Calculations on double perovskite Sr2AlTaO6 (+2% [110] uniaxial strain) with PBEsol yield a strong-absorption onset (α = 10 μm⁻¹) of 4.395 eV, a reflectivity R(λ = 589 nm) of 13.81 %, an index of refraction at 589 nm of 2.183, an optical constant k at λ = 589 nm of 0.000 and an index of refraction at 193 nm of 2.008.